First-principles data

Crystal & Space group & Functional & Remark & Magnetic moment [Bohr magnetons per atom] \\
\hline
VFe2Co3H3 & P31m & r2SCAN & - & 0.82 \\
NpPt15Al4 & P4/m & r2SCAN & the magnetic order is undecided & 0.00 \\
BaLaAlTiO6 & R3m & r2SCAN & - & 0.00 \\
La2YGe6 & Cmmm & r2SCAN & - & 0.00 \\
TcMnAl2 & Fm-3m & PBE & - & 0.00 \\
YFeSnH & P4/nmm & r2SCAN & the magnetic order is undecided & 0.71 \\
K2Pt3Pb & P63/mmc & r2SCAN & - & 0.00 \\
double perovskite Ba2YBiO6 & Fm-3m & r2SCAN+rVV10 & - & 0.00 \\
FePS & Fdd2 & r2SCAN & - & 0.00 \\
Ce2Fe4SiP3 & P4mm & r2SCAN & the magnetic order is undecided & 0.11 \\
CsPb2InSe6 & P1 & HSEsol & - & 0.00 \\
V6Pd & Cmmm & PBE & - & 0.00 \\